BaHfN2 (P4/nmm), gap: HSE06, wavelength: 450, thickness: 500 by r²SCAN with independent particles and HSE06's gap, at long wavelengths -> zero-frequency IPA refractive index n(0) 2.49, long-wavelength birefringence in the independent-particle approximation 0.112
BaSrHf2Te6 (Pmc21) by hybrid DFT (HSE06) -> calculated band-gap energy 0.26 eV
KTa2O4Cl2F (I4/mmm) by r²SCAN+rVV10 -> bulk modulus B 56 GPa
CeRu4B4 (P42/n) by DFT (r2SCAN) -> mass density 8.74 g cm⁻³, decomposition energy (negative if stable) 14 meV/atom, cohesive energy Ec 6.54 eV per atom, N(EF) 0.18 per eV per atom
Co3Ge (P63/mmc) by DFT (r2SCAN) -> volume per atom 11.3 Å³ per atom
Sr2PdGe2O7 (C2/c) by DFT (r2SCAN) -> magnetization M 0.00 μB per atom
ordered YPtSb0.5As0.5 (P-4m2) by DFT (PBE) -> magnetization M 0.00 μB per atom
Na2RaCdAs2 (Pmc21) by r²SCAN+rVV10 -> magnetization M 0.00 μB per atom